According to r²SCAN, a Ga atom (bonded to 4 O; 1.81 Å from the defect) at an O vacancy (charge +2; the missing O was bonded to 2 Ga and 1 Zn; nearest metals Ga at 1.8 Å, Zn at 2.4 Å, Ga at 2.5 Å, Ga at 3.2 Å and Ga at 3.5 Å) in amorphous ternary oxide containing gallium and zinc in a mole ratio of 5 to 1 (remark: such values missed their lab check; a learned potential made the glass) has a C_Q(⁷¹Ga) of -27.5 MHz and an EFG asymmetry parameter η of 0.51.
According to LAK on r²SCAN geometries, a Ga atom (bonded to 5 O at 1.90 to 2.10 Å) in amorphous In-Ga oxide (In:Ga = 2:1) (defect-free, quenched sample 4) (remark: such values missed their lab check; a learned potential made the glass) has a C_Q(⁷¹Ga) of 26.2 MHz.
According to LAK on r²SCAN geometries, a Ga atom (bonded to 4 O at 1.83 to 1.89 Å) (the higher in coupling of 2 such) in amorphous ternary oxide containing gallium and zinc in a mole ratio of 2 to 1 (melt-quench model no. 6, without defects) (remark: such values missed their lab check; a learned potential made the glass) has a C_Q(⁷¹Ga) of 12.0 MHz.
At the LAK on r²SCAN geometries level, a Ga atom (bonded to 4 O; 2.93 Å from the defect) at interstitial H (charge -1; as H on metal; nearest metals Zn at 1.7 Å, In at 1.8 Å, Ga at 2.8 Å, Ga at 2.9 Å and Ga at 3.4 Å) in amorphous oxide with a metal composition of In:Ga:Zn = 1:4:1 (remark: such values missed their lab check; a learned potential made the glass; usually not the lowest form at this charge; the sign means little, as η is near 1) shows a C_Q(⁷¹Ga) of 17.4 MHz.
At the r²SCAN level, a Ga atom (bonded to 5 O; 3.44 Å from the defect) at interstitial H (charge -1; as H on metal; nearest metals Ga at 1.7 Å, Ga at 1.9 Å, In at 3.3 Å, Ga at 3.4 Å and Ga at 3.4 Å) in amorphous In-Ga oxide (In:Ga = 1:2) (remark: such values missed their lab check; a learned potential made the glass; usually not the lowest form at this charge) shows a C_Q(⁷¹Ga) of -15.5 MHz and an EFG asymmetry parameter η of 0.47.
According to HSE06 on r²SCAN geometries, a Ga atom (bonded to 4 O; 3.20 Å from the defect) at interstitial H (charge -1; as a hydroxyl; nearest metals Zn at 2.4 Å, Ga at 2.4 Å, Ga at 2.5 Å, Ga at 2.7 Å and In at 2.9 Å) in amorphous oxide with a metal composition of In:Ga:Zn = 3:2:1 (remark: such values missed their lab check; a learned potential made the glass; metals trap two of the electrons, and in HSE06 such forms are almost never as stable as charge +1; includes a lasting rearrangement of the glass) has a C_Q(⁷¹Ga) of 11.4 MHz.
At the HSE06 on r²SCAN geometries level, a Ga atom (bonded to 5 O; 3.99 Å from the defect) at interstitial H (charge +1; as a hydroxyl; nearest metals Zn at 2.4 Å, Zn at 2.4 Å, In at 2.5 Å, In at 2.6 Å and Ga at 2.7 Å) in amorphous oxide with a metal composition of In:Ga:Zn = 2:1:2 (remark: such values missed their lab check; a learned potential made the glass; the sign means little, as η is near 1) shows a C_Q(⁷¹Ga) of -23.0 MHz.
At the HSE06 on r²SCAN geometries level, a Ga atom (bonded to 4 O and 1 H; to 4 O without the defect; 1.63 Å from the defect) at an O vacancy holding one H (charge -1; as H on metal; the missing O was bonded to 3 Ga; nearest metals Ga at 1.6 Å, Ga at 1.8 Å, Ga at 2.5 Å, Ga at 3.4 Å and Ga at 3.6 Å) in amorphous ternary oxide containing indium and gallium in a mole ratio of 1 to 5 (remark: such values missed their lab check; a learned potential made the glass; metals trap two of the electrons, and in HSE06 such forms are almost never as stable as charge +1) shows a C_Q(⁷¹Ga) of 13.0 MHz.
According to LAK on r²SCAN geometries, a Ga atom (bonded to 4 O; 3.85 Å from the defect) at an O vacancy (charge 0; the missing O was bonded to 2 Ga and 1 Zn; nearest metals Zn at 1.5 Å, Ga at 1.9 Å, Ga at 2.4 Å, Ga at 2.9 Å and Zn at 3.2 Å) in amorphous ternary oxide containing gallium and zinc in a mole ratio of 1 to 2 (remark: such values missed their lab check; a learned potential made the glass; includes a lasting rearrangement of the glass) has a C_Q(⁷¹Ga) of 23.1 MHz.
At the LAK on r²SCAN geometries level, a Ga atom (bonded to 5 O at 1.83 to 2.06 Å) in amorphous oxide with a metal composition of In:Ga:Zn = 3:1:1 (melt-quench model no. 5, without defects) (remark: such values missed their lab check; a learned potential made the glass) shows a C_Q(⁷¹Ga) of 21.1 MHz.
At the LAK on r²SCAN geometries level, a Ga atom (bonded to 4 O; 3.46 Å from the defect) at an O vacancy (charge +2; the missing O was bonded to 1 In and 3 Zn; nearest metals Zn at 1.8 Å, Zn at 2.0 Å, Zn at 2.2 Å, In at 2.4 Å and Ga at 3.5 Å) in amorphous oxide with a metal composition of In:Ga:Zn = 1:1:4 (remark: such values missed their lab check; a learned potential made the glass) shows a C_Q(⁷¹Ga) of 9.7 MHz.
At the HSE06 on r²SCAN geometries level, a Ga atom (bonded to 4 O; 3.27 Å from the defect) at an O vacancy with one H 4.4 Å away (charge +1; as H on metal; the missing O was bonded to 2 Ga and 1 Zn; the metals nearest to the vacant site are Ga at 1.8 Å, Ga at 2.0 Å, Zn at 2.7 Å, Zn at 2.9 Å and Zn at 3.2 Å) in amorphous InGaZnO₄ generated with a cooling rate of 3 K/ps (remark: such values missed their lab check; a learned potential made the glass) shows a C_Q(⁷¹Ga) of 15.3 MHz.